We ran r2SCAN meta-GGA on V$_2$O$_5$ in Pbam and found that its 3d-projected electron count per V site in the occupied bands is 2.9, its vanadium 3d band centre (filled states only, valence band top at zero) is -3.56 eV, its 2p-projected electron count per O site in the occupied bands is 4.7 and its oxygen 2p band centre (filled states only, valence band top at zero) is -2.57 eV.
We ran r²SCAN+rVV10 on YCuSnTe$_3$ in P2$_1$/m and found that its 4d-projected electron count per Y site in the occupied bands is 2.0, its 3d-projected electron count per Cu site in the occupied bands is 9.8, its copper 3d band centre (filled states only, valence band top at zero) is -2.29 eV, its 5s-projected electron count per Sn site in the occupied bands is 1.9, its tin 5s band centre (filled states only, valence band top at zero) is -6.25 eV and its 5p-projected electron count per Sn site in the occupied bands is 1.8.
When K$_2$NaMgBr$_5$ in Cmc2$_1$ is calculated with r²SCAN+rVV10, the 3p-projected electron count per K site in the occupied bands is 6.0, the potassium 3p band centre (filled states only, valence band top at zero) is -11.75 eV, the 4p-projected electron count per Br site in the occupied bands is 5.7 and the bromine 4p band centre (filled states only, valence band top at zero) is -1.15 eV.
When Sr3Ir3Zn in Cmcm is calculated with r2SCAN meta-GGA, the 5d-projected electron count per Ir site in the occupied bands is 8.4, the occupied Ir 5d band centre relative to E$_F$ is -2.55 eV, the 3d-projected electron count per Zn site in the occupied bands is 10 and the occupied Zn 3d band centre relative to E$_F$ is -7.35 eV.
We ran r2SCAN meta-GGA on Ru$_6$Al$_5$As in Immm and found that its 4p-projected electron count per As site in the occupied bands is 3.2 and its occupied As 4p band centre relative to E$_F$ is -5.41 eV.
We ran r2SCAN meta-GGA on Ta$_2$FeSi$_2$ in C2/m and found that its 5d-projected electron count per Ta site in the occupied bands is 4.2, its occupied Ta 5d band centre relative to E$_F$ is -2.93 eV, its 3d-projected electron count per Fe site in the occupied bands is 7.1, its occupied Fe 3d band centre relative to E$_F$ is -2.13 eV, its 3p-projected electron count per Si site in the occupied bands is 2.9 and its occupied Si 3p band centre relative to E$_F$ is -4.47 eV.
When CaLaPd$_5$As$_2$ in P4/mmm is calculated with r2SCAN meta-GGA, the 5d-projected electron count per La site in the occupied bands is 2.0, the occupied La 5d band centre relative to E$_F$ is -3.11 eV, the 4f-projected electron count per La site in the occupied bands is 0.2, the occupied La 4f band centre relative to E$_F$ is -2.48 eV, the 4d-projected electron count per Pd site in the occupied bands is 9.4 and the occupied Pd 4d band centre relative to E$_F$ is -3.06 eV.
When Cs$_3$Cr$_2$SnCl$_9$ in C2 is calculated with r²SCAN+U+rVV10, the 5p-projected electron count per Sn site in the occupied bands is 1.4, the 3p-projected electron count per Cl site in the occupied bands is 5.6 and the chlorine 3p band centre (filled states only, valence band top at zero) is -3.71 eV.